Computed values

CsGdCdSe3 (space group Cmcm) by r²SCAN+rVV10 -> rms vibrational amplitude of cesium along a single axis at T = 0 K 0.051 angstrom, rms vibrational amplitude of gadolinium along a single axis at T = 0 K 0.037 angstrom, rms vibrational amplitude of cadmium along a single axis at T = 0 K 0.044 angstrom, rms vibrational amplitude of selenium along a single axis at T = 0 K 0.045 angstrom
TiBa4P4 (space group #218), for T = 600 K by r²SCAN+rVV10 -> upper cut-off frequency enclosing 50% of the integrated spectral thermal conductivity κ(ω) 27 cm-1, upper cut-off frequency enclosing 90% of the integrated spectral thermal conductivity κ(ω) 43 cm-1
CuCd2P2O8 (space group #2) by DFT-r2SCAN -> net spin moment 0.00 μB per atom
MoCaSbO6 (space group #15), for T = 600 K by r²SCAN+U -> lattice heat conductivity 1.9 W/(m·K), κ_lat without phonon-isotope scattering 1.9 W/(m·K), lattice thermal conductivity κL for 100 nm grains 1.8 W/(m·K), lattice heat diffusivity 0.68 mm²/s, CV per unit volume 2.87 MJ/(m³ K), specific-heat-weighted anharmonic phonon linewidth in percent of frequency 6.6